Simulation summary

P1 Si1 (Cmc2₁)
functional: r2SCAN+rVV10
layer thickness between outermost nuclei: 4.69 Å
layer spacing in the crystal: 6.91 Å
shortest contact between layers: 3.73 Å